* MgNbNi2 in Fm-3m: r²SCAN energy of formation -0.11 eV per atom
* Ga4NP2As in Cm: r²SCAN energy of formation -0.39 eV per atom
* ordered TiBr2.5I0.5 in Amm2: rVV10 energy of formation -1.46 eV per atom
* Fe4Pt3Pd in Pmmm: HSE06 energy of formation -0.52 eV per atom
* NaLiTiF6 in P312: r²SCAN energy of formation -3.49 eV per atom
* Ni2Te in Cmcm: HSE06 (remark: doubtful: it includes the strain energy of another functional's geometry) energy of formation -0.03 eV per atom
* IrCo2CuAl4 in R-3m: MS-B86bl (remark: doubtful: it includes the strain energy of another functional's geometry) energy of formation -0.60 eV per atom
* ordered In0.5Ga0.5P in Cmmm: r²SCAN energy of formation 0.32 eV per atom
* Pd3Se4 in C2/m: r2SCAN+rVV10 (remark: doubtful: it includes the strain energy of another functional's geometry) energy of formation -0.32 eV per atom
* Li2Ti3NbO8 in P4332: OFR2 (remark: doubtful: it includes the strain energy of another functional's geometry) energy of formation -2.82 eV per atom
* Na2SrSnSe4 in I-42m: PBEsol energy of formation -1.05 eV per atom
* La6SiPb2 in Amm2: vdW-DF3-opt2 (remark: doubtful: it includes the strain energy of another functional's geometry) energy of formation -0.51 eV per atom
* HfZrS2Se2 in C2/m: optB88-vdW energy of formation -1.70 eV per atom
* CaBF5 in Pmn21: SevenNet-0 (machine-learned potential) energy of formation -3.24 eV per atom
* Mg2ZnCdO4 in C2/m: RPA@r2SCAN energy of formation -2.21 eV per atom
* PdAu2In2 in P-3m1: r²SCAN energy of formation -0.28 eV per atom
* VCo4Si5 in P3m1: PBEsol energy of formation -0.44 eV per atom
* Cs2Na2HfS4 in C222: AM05 energy of formation -1.43 eV per atom
* Sn2Zn2SeTe3 in P3m1: rev-vdW-DF2 energy of formation -0.20 eV per atom
* In2Al4N3P3 in Cm: PBEsol energy of formation -0.55 eV per atom
* MgPSe3 in R-3: TM (remark: doubtful: it includes the strain energy of another functional's geometry) energy of formation -0.64 eV per atom
* ReNi5Al in P4/mmm: rev-vdW-DF2 (remark: doubtful: it includes the strain energy of another functional's geometry) energy of formation -0.02 eV per atom
* PbMgSn2Se4 in Cmmm: WC energy of formation -0.65 eV per atom
* Nb3Ag4 in I4/mmm: PBEsol energy of formation 0.28 eV per atom